Computed values

With r2SCAN+rVV10 + transition-state theory with a kT/h prefactor, we obtain for a silicon dangling bond with three oxygen back bonds near the interface between SiO2 and Si(001) (model 2) (2.6 Å into the amorphous SiO2 from interface 1, total charge 0, reaction: Si-H + H2O → Si-OH + H2) (remark: one path at one site in one model; the products have a lower arrangement; not checked against measurements) a log10 of the zero-point-corrected reverse rate per second (at 125 °C) of -20.6 and a log10 of the zero-point-corrected reverse rate per second (at 400 °C) of -6.7.